We ran r2SCAN on Ba2Pt3SnO12 (space group Cm) and found that its formation energy per atom is -1.28 eV/atom.

We ran r2SCAN on Co5Pt (space group P4/mmm) and found that its formation energy per atom is -0.01 eV/atom.

We ran r2SCAN+rVV10 on BrCuPPm (space group R-3m) and found that its formation energy per atom is -1.38 eV/atom.

When GeP2Zr4 (space group Cmcm) is calculated with r2SCAN, the formation energy per atom is -1.20 eV/atom.

We ran r2SCAN on Pd4SiSn3Sr2 (space group P-4m2) and found that its formation energy per atom is -0.70 eV/atom.

When HoK3O6Sm2 (space group C2/m) is calculated with r2SCAN, the formation energy per atom is -2.96 eV/atom.

We ran r2SCAN+U+rVV10 on K4VCl6 (space group P4/mnc) and found that its formation energy per atom is -2.06 eV/atom.

We ran r2SCAN on Ba2MgAg (space group Cmcm) and found that its formation energy per atom is -0.13 eV/atom.

We ran r2SCAN on CoLa3Sn7 (space group Amm2) and found that its formation energy per atom is -0.60 eV/atom.

When AgI3MnO9 (space group P-1) is calculated with r2SCAN+rVV10, the formation energy per atom is -0.64 eV/atom.

We ran r2SCAN+U on Mn2O3F (space group Imma) and found that its formation energy per atom is -2.08 eV/atom.

We ran r2SCAN+rVV10 on CsTmMgS3 (space group Cmcm) and found that its formation energy per atom is -1.98 eV/atom.

When BiIn2O8U (space group Cmmm) is calculated with r2SCAN, the formation energy per atom is -2.08 eV/atom.

We ran r2SCAN on Cr3Ta4 (space group P6/mmm) and found that its formation energy per atom is 0.07 eV/atom.

When Au2Ba8PdZn (space group P2/m) is calculated with r2SCAN, the formation energy per atom is -0.40 eV/atom.

When IrO6RhSr2 (space group C2/m) is calculated with r2SCAN, the formation energy per atom is -1.83 eV/atom.

When Bi2O7Y2 (space group P21) is calculated with r2SCAN, the formation energy per atom is -2.32 eV/atom.

When I6InNa2Tl (space group R3) is calculated with r2SCAN+rVV10, the formation energy per atom is -0.94 eV/atom.

When Ga2Nb (space group I41/amd) is calculated with r2SCAN, the formation energy per atom is -0.34 eV/atom.

We ran r2SCAN on AuRu2Y3 (space group P4/mmm) and found that its formation energy per atom is -0.56 eV/atom.

When Cl6Mg2Pb (space group P-31m) is calculated with r2SCAN+rVV10, the formation energy per atom is -1.95 eV/atom.

We ran r2SCAN on GaGeMg (space group R-3m) and found that its formation energy per atom is -0.05 eV/atom.

We ran r2SCAN on FeIn3Sc12 (space group Cmmm) and found that its formation energy per atom is -0.23 eV/atom.

When Li2O4Pu (space group Pnma) is calculated with r2SCAN, the formation energy per atom is -2.55 eV/atom.

When 6H-I2Pb is calculated with r2SCAN+rVV10, the formation energy per atom is -0.73 eV/atom. When I2Pb (CdI2 type, P-3m1) is measured, the formation enthalpy is -175 kJ/mol.

When Ce3PuRb4Se8 (space group R-3m) is calculated with r2SCAN+rVV10, the formation energy per atom is -1.97 eV/atom.

When CuGa3La2Zn4 (space group P-4m2) is calculated with r2SCAN, the formation energy per atom is -0.50 eV/atom.

We ran r2SCAN+rVV10 on RbCd4P3 (space group R-3m) and found that its formation energy per atom is -0.28 eV/atom.

When Al4Ge4KNa3O16 (space group P21) is calculated with r2SCAN, the formation energy per atom is -2.44 eV/atom.

When AlLa6Ni2 (space group Immm) is calculated with r2SCAN, the formation energy per atom is -0.25 eV/atom.

When C16H10S2 (space group P-1) is calculated with r2SCAN+rVV10, the formation energy per atom is 0.20 eV/atom.

When CoMn4N2Zn (space group P-6m2) is calculated with r2SCAN, the formation energy per atom is -0.31 eV/atom.